DFT results

V5W2Cr [I4/mmm], Mo dopant on a Cr site (Mo_Cr), sublattice concentration 1/4 / HSE06 / density of states within about 0.4 eV of the Fermi level: 0.879 states/eV per atom
Lu2Zr2O7 [C2/m], (010) surface plane, 9.2 Å thick film / HSE06 / electron affinity: 2.07 eV
Pd7CuAs2 [I4/mmm], Ge dopant on an As site (GeAs), sublattice concentration 1/6 / r2SCAN+SOC / density of states within about 0.4 eV of the Fermi level: 0.448 states/eV per atom
Ba3SrCu2Si4O14 [Cm] / r²SCAN (remark: doubtful) / mean electron mass: 2.06 m_e
ordered Ga0.4Al0.6N [I-4m2], neutral vacant Ga site (VGa), supercell of 50 atoms / TASK / net spin moment of the cell: 2.998 μB / largest spin moment on one atom: 0.567 μB
MgIrRhAl [F-43m] / PBEsol / density of states within about 0.2 eV of the Fermi level: 0.272 states/eV per atom / mean Fermi velocity: 9.076 10⁵ m/s / shear modulus (Hill average): 106.0 GPa / Young's modulus (Hill average): 268.0 GPa / elastic constant C11: 320.2 GPa / elastic constant C12: 123.9 GPa
Mo2CoAl9 [P1], neutral Co-on-Al antisite (site 1 of 5), 36-atom cell / HISS / density of states within about 0.4 eV of the Fermi level: 0.204 states/eV per atom / spin polarisation near the Fermi level: -5.97 % / net spin moment of the cell: 11.3 μB / largest spin moment on one atom: 2.043 μB
Rh5In7 [I4mm], neutral vacant Rh site (VRh) (10-fold site), Rh-rich environment, 36 atoms per supercell / PET-OMAD-S (machine-learned potential) / defect formation energy: 1.15 eV
LaPdNiSb2 [P4/nmm] / PET-OMat-S (machine-learned potential) / energy of formation: -0.82 eV/atom
BaPdO3 [P6_3mc] / LDA (remark: doubtful) / hole mass (harmonic mean over directions): 3.065 m_e
Y3CuAl3 [P-1], neutral Al vacancy (next to 2 Al), 28-atom cell / BEEF-vdW / density of states within about 0.4 eV of the Fermi level: 0.926 states/eV per atom
Al7As2Sb5 [Cm], neutral vacant Al site (VAl) (site 7 of 7), relative to the pure elements, supercell of 42 atoms / PBEsol / defect formation energy: 2.31 eV